Calculated properties

When Nb5S4 (I4/m, no. 87) is calculated with r²SCAN, the calculated energy gap is 0.00 eV.